| compound | symmetry | functional | average electron effective mass [m_0] | observed |
|---|---|---|---|---|
| SrAg₂GeO₄ | I222 | r2SCAN meta-GGA | 0.33 | - |
| Li₃MnSbO₆ | C2 | r2SCAN+U | 4.90 | - |
| CrTa₂O₅N | Cmmm | r2SCAN+U | 0.96 | - |
| Li₂GaMoF₈ | Cmmm | r2SCAN+U | 1.10 | - |
| Ni₆O₇ | P-1 | r2SCAN+U | 2.40 | - |
| C₁₀H₁₀MnN₈O₆ | P-1 | r2SCAN+rVV10 | 2.30 | - |
| GaTeF | Pnnm | r2SCAN+rVV10 | 0.42 | - |
| HfTiSi₂O₈ | I-4m2 | r2SCAN meta-GGA | 5.00 | - |
| KGaCl₄ | Pnna | r2SCAN+rVV10 | 0.59 | - |
| Bi₂Se₂S | Immm | r2SCAN+rVV10 | 0.11 | - |
| Sr2TiMoO6 | C2/m | r2SCAN+U | 0.70 | - |
| Sr₆Bi₃P | P2₁/c | r2SCAN+rVV10 | 0.15 | - |
| TlNiPaS₃ | Cmcm | r2SCAN meta-GGA | 8.10 | - |
| YAcPuO6 | P-31c | r2SCAN meta-GGA | 25.00 | - |
| cubic InN | - | HSE06+SOC | 0.06 | electron mass 0.04 m_e (zincblende) |
| Gd₃BiO₃ | C2/m | r2SCAN meta-GGA | 2.60 | - |
| LiTl₂MoF₆ | Fm-3m | r2SCAN+U | 0.46 | - |
| Tl2NpGeSe4 | P2/m | r2SCAN+rVV10 | 5.90 | - |
| ZrTiO₄ | I4₁/a | r2SCAN meta-GGA | 2.70 | - |
| CoSO₄ | F-43m | r2SCAN+U | 4.80 | - |
| K(H2)(SH) | Pmc21 | r2SCAN+rVV10 | 1.50 | - |
| Sr₃CaSb₂S | Immm | r2SCAN+rVV10 | 0.33 | - |
| Cs₂Cu₂TiSe₄ | P4₂/mcm | r2SCAN+rVV10 | 1.00 | - |
| CuRhSnS₄ | Imma | r2SCAN meta-GGA | 0.49 | - |
| LiFePtO4 | Imma | r2SCAN+U | 2.50 | - |
| C₄H₄Li₂O₆ | Cc | r2SCAN+rVV10 | 4.30 | - |
| In₂AlCrS₆ | C2/c | r2SCAN meta-GGA | 2.60 | - |
| K₄Dy₃PuS₈ | R-3m | r2SCAN+rVV10 | 8.90 | - |
| LiCu₃ZrSe₄ | P-43m | r2SCAN meta-GGA | 0.99 | - |
| Sm₂Ti₂O₇ | Fd-3m | r2SCAN meta-GGA | 1.20 | - |
| Cs3Au3Bi2 | R-3m | r2SCAN+rVV10 | 0.38 | - |
| Tl₂BiPuS₄ | P2/m | r2SCAN+rVV10 | 0.35 | - |